Computed values

r2SCAN on r2SCAN+rVV10 geometries gives a surface O atom (bonded to H and Si, and to Hf of the adsorbate; level with the adsorbate-free surface's top heavy atom) beside the adsorbed product of the step Hf-O-H* + Zr(NMe2)4 → Hf-O-Zr(NMe2)3* + HNMe2 (earlier: HfCl4 binds at O-H and loses Cl as HCl, then H2O replaces the grafted group's Cl with OH, releasing HCl (three times)) on (101)-oriented α-cristobalite SiO<sub>2</sub> with a single-silanol surface concentration of 4.9 × 10¹⁴ cm⁻² (adsorbate coverage of 0.61 per nm²) (remark: the product may have lower forms) a Bader charge of O (ground state) of -1.50 e and a Bader charge of O (with the core hole, counting its charge) of -0.93 e.